1. OH-terminated m-HfO2(-111) (terminal OH: 2.3 nm⁻², bridging OH: 2.3 nm⁻²), Hf atom (in C9H17HfN2O3; bonded to 2 N and 3 C, and to 2 O of the surface) of the adsorbed product of the step O-Hf(C5H5)(NMe2)2* + O3 → O-Hf(NMe2)2(C5H5O3)* (earlier: HfCp(NMe2)3 binds at O-H and loses NMe2 as HNMe2), surface coverage 0.76 nm⁻²: HSE06 ΔSCF on r2SCAN+rVV10 geometries (remark: its lab check passed, but had no case like this; the product may have lower forms; less sure for a transition metal in a compound) binding energy offset of the hafnium 4f7/2 photoemission peak from the substrate's own peak -0.56 eV